{"formula": "Sr12PbBi5PtSc5O36", "sg": "No. 1", "xc": "r2SCANh", "net magnetization [Bohr magnetons per atom]": 0.0}
{"formula": "Zr29Si8C8N30", "sg": "No. 164", "xc": "r2SCAN", "volume [A^3/atom]": 12}
{"formula": "antifluorite K2Se", "case": "As-for-Se substitution", "xc": "r2SCAN", "acceptor emission bandwidth at RT [eV]": 0.36, "Huang-Rhys factor of the defect": 23.6}
{"formula": "SrCa2F6", "sg": "No. 139", "xc": "r2SCAN+U, scaled to measurement", "r²SCAN+U emission energy E_em of Mn²⁺ [eV]": 2.37}
{"formula": "Sr4Bi6O19", "sg": "No. 197", "xc": "HSE06", "theoretical energy band gap [eV]": 1.8}
{"formula": "FeSi-type RuSi", "xc": "r2SCAN", "lowest antisite pair formation energy [eV]": 2.69}
{"formula": "BaTi4O3N3", "sg": "I4/mmm", "case": "compare: mixture", "xc": "RPBE", "V_0 (RPBE) [A^3/atom]": 12.13, "energy of formation E_f at the RPBE level [eV/atom]": -2.099}
{"formula": "Ba15GdCdSc15O40", "sg": "No. 1", "xc": "a learned potential, on a structure that the potential relaxed and DFT didn't", "volume of the MLFF-optimized structure without DFT optimization [A^3/atom]": 15.39, "energy of formation ΔE_f from a machine-learned interatomic potential at the geometry optimized with that potential rather than DFT [eV/atom]": -3.455, "MLIP energy above competing phases (MLIP-relaxed structure, no DFT relaxation) [meV atom⁻¹]": 46}